formula & space group & system & theory & remark & result & measured \\
\hline
Cu3In2AlO6 & C2/m & - & DFT-PBEsol & doubtful & m$_{h}$* (harmonic average over directions) 2.924 m₀ & - \\
ZrHfBr$_{4}$Cl$_{4}$ & P2, no. 3 & - & PBE+D3(BJ) & - & formation energy -1.79 eV atom⁻¹ & - \\
MgCdZn2O4 & Amm2 & (010) surface, 4.0 Å film & revPBE & - & work function 5.49 eV & - \\
GeScBiTe$_{4}$ & I$\bar{4}$m2, no. 119 & - & DFT (LDA) & - & highest phonon frequency at q = 0 for the cell used in the calculation 224.5 1/cm & - \\
MoTiN$_{2}$ & P$\bar{6}$, no. 174 & - & DFT-r2SCAN & - & cell parameter a 5.077 Å; c-axis lattice parameter 5.664 Å & - \\
WNbCN & Pmm2, no. 25 & - & DFT-r2SCAN & - & cell parameter a 2.852 Å; length of lattice vector b 2.937 Å; c-axis lattice parameter 5.104 Å & - \\
NiCoGeSi (010) & P2$_{1}$/m, no. 11 & 8.1 Å thick film & DFT-PBEsol & - & average distance from each atom to its closest neighbor 2.247 Å; slab thickness between the outermost nuclei 6.574 Å; shortest nearest-neighbor distance 2.197 Å & - \\
rocksalt silver chloride (001) & Fm$\bar{3}$m, no. 225 & 13.6 Å thick film & HSE06@PBE & - & calculated minimum direct energy gap 3.863 eV & bulk AgCl (Fm-3m): smallest direct gap 5.15 eV \\
Hf2ZrCN2 & P-3m1 & neutral N vacancy, 24-atom cell, from the pure elements & DFT-r2SCAN & - & E$_{form}$ 3.66 eV & - \\
ordered AlSb$_{0.25}$As$_{0.75}$ & P$\bar{4}$3m, no. 215 & - & SevenNet-0 (machine-learned potential) & - & mean atomic volume 25.0 A^3/atom & - \\
gallium phosphide & I$\bar{4}$m2, no. 119 & point defect As$_\text{P}$, (001)-oriented, in-plane biaxial strain of +2.4%, 1 of 16 sites doped & PET-OMat-S (machine-learned potential) & - & energy of substitution 0.17 eV & - \\
NaLuSSe (100) & I4$_{1}$md, no. 109 & 11.2 Å thick film & DFT-r2SCAN & - & surface energy per unit area 0.40 J m-2 & - \\